DFT results

[HSE06] rhombohedral Mn2Rb3I8 (space group R-3m): maximum absolute site-projected moment within Mn spheres = 4.39 Bohr magnetons
[HSE06] hexagonal AlMnKH6 (space group P-6m2): maximum absolute site-projected moment within Mn spheres = 0.66 Bohr magnetons
[HSE06] Fe2ScCl8 (space group Cm): maximum absolute site-projected moment within Fe spheres = 3.89 Bohr magnetons, maximum absolute site-projected moment within Cl spheres = 0.21 Bohr magnetons
[HSE06] trigonal LaCrAs2O8 (space group P-3m1): maximum absolute site-projected moment within Cr spheres = 2.44 Bohr magnetons
[HSE06] monoclinic Ca3CuNi2P4O16 (space group C2/c): maximum absolute site-projected moment within Ni spheres = 1.70 Bohr magnetons, maximum absolute site-projected moment within Cu spheres = 0.76 Bohr magnetons
[HSE06] cubic AgCeFr2Br6 (space group Fm-3m): maximum absolute site-projected moment within Ce spheres = 0.99 Bohr magnetons
[HSE06] triclinic BiMnB2O6 (space group P-1): maximum absolute site-projected moment within Mn spheres = 3.39 Bohr magnetons
[HSE06] triclinic TiGaNa2Cl6 (space group P1): maximum absolute site-projected moment within Ti spheres = 0.83 Bohr magnetons
[HSE06] monoclinic C32H22CuF2N6S4 (space group C2/m): maximum absolute site-projected moment within Cu spheres = 0.48 Bohr magnetons
[HSE06] orthorhombic lithium vanadyl arsenate (LiVO(AsO4)) (space group Pnma): maximum absolute site-projected moment within V spheres = 0.72 Bohr magnetons
[HSE06] NpB2O6 (space group C2): maximum absolute site-projected moment within Np spheres = 0.79 Bohr magnetons
[HSE06] monoclinic IrLiCl6 (space group C2): maximum absolute site-projected moment within Ir spheres = 0.99 Bohr magnetons, maximum absolute site-projected moment within Cl spheres = 0.11 Bohr magnetons
[HSE06] rhombohedral AcMo3B4O12 (space group R32): maximum absolute site-projected moment within Mo spheres = 1.73 Bohr magnetons
[HSE06] trigonal IrTlNaF6 (space group P-31c): maximum absolute site-projected moment within Ir spheres = 0.55 Bohr magnetons
[HSE06] RaCaFe4O8 (space group P-31m): maximum absolute site-projected moment within Fe spheres = 3.71 Bohr magnetons
[HSE06] orthorhombic La6GeSe4 (space group Cmcm): maximum absolute site-projected moment within La spheres = 0.14 Bohr magnetons
[HSE06] trigonal MoBaRbF6 (space group P-31c): maximum absolute site-projected moment within Mo spheres = 1.75 Bohr magnetons
[HSE06] monoclinic Ge2VI6 (space group C2/m): maximum absolute site-projected moment within V spheres = 2.70 Bohr magnetons
[HSE06] monoclinic MnKCsCl4 (space group P21/m): maximum absolute site-projected moment within Mn spheres = 4.28 Bohr magnetons
[HSE06] Mn2ZrSnO6 (space group R3): maximum absolute site-projected moment within Mn spheres = 4.19 Bohr magnetons
[HSE06] monoclinic Nb12O29: maximum absolute site-projected moment within Nb spheres = 0.12 Bohr magnetons
[HSE06] hexagonal MoNbSe4 (space group P-6m2): maximum absolute site-projected moment within Nb spheres = 0.55 Bohr magnetons
[HSE06] tetragonal ZrCrCeO6 (space group P42nm): maximum absolute site-projected moment within Cr spheres = 1.74 Bohr magnetons
[HSE06] monoclinic CoLiNaO3 (space group C2/c): maximum absolute site-projected moment within Co spheres = 2.14 Bohr magnetons, maximum absolute site-projected moment within O spheres = 0.35 Bohr magnetons